DFT (PBE) run on CaMn2PAs [P3m1, #156] (remark: doubtful) finished: average nearest-neighbor distance = 2.501 Å, shortest P–neighbor distance in the first coordination shell = 2.317 Å
DFT (PBEsol) run on CdZnO2 [R3m] finished: mean atomic volume = 13.9 Å3/atom
DFT (PBEsol) run on Sr2HfMnO6 [P4/mmm], at 5 GPa (remark: not the ground state) finished: maximum local spin moment = 2.643 Bohr magnetons
DFT (PBE) run on AlB2-type vanadium diboride, uniaxially strained by +1.6% along [1-100], zero transverse strain finished: average nearest-neighbor distance = 1.927 Å, shortest B–neighbor distance in the first coordination shell = 1.739 Å, maximum first-shell B–neighbour separation r_max = 1.753 Å
DFT (r2SCAN) run on ordered LiTa0.5Nb0.5O3 [R-3, #148], +4.5% equibiaxial strain in (0001) (remark: doubtful) finished: electron band mass = 0.62 m₀
WC run on FeIrPt2 [Fm-3m], on the lattice of FeIrNi2 finished: net magnetization = 0.64 Bohr magnetons per atom
DFT (PBEsol) run on ordered Ga0.125Sc0.75In0.125N [C2/m, #12] finished: ρ = 5.248 g cm⁻³, average nearest-neighbor distance = 2.187 Å, unit-cell edge length a = 10.02 Å, b = 4.479 Å, c lattice constant = 8.922 Å, β angle of the conventional unit cell = 116.4 °
DFT-LDA run on Zr2WTiSe8, 2D sheet (remark: doubtful: the average over energy may be far from the value at the Fermi level itself, and can even change the other way) finished: DOS near E_F (about ±0.2 eV) = 0.528 states/eV per atom
revPBE run on Cs2BiPb3 [R-3m, #166] finished: mean atomic volume = 42.2 Å3/atom
r2SCAN+rVV10 run on HfSnSe4 [P-3m1, #164] finished: calculated E_g = 0.72 eV
DFT-LDA run on WHfS3Se [P3m1, #156] (remark: doubtful: it includes the strain energy of another functional's geometry) finished: formation energy from the elements = -1.11 eV atom⁻¹
Stillinger-Weber (force field) run on ordered ZnS0.5Se0.5 [P3m1, #156], under uniaxial strain of +1.5% in the [11-20] direction finished: E(ε) − E(0) = 1.231 meV/atom, uniaxial stress (+ tensile, − compressive) = 1.248 GPa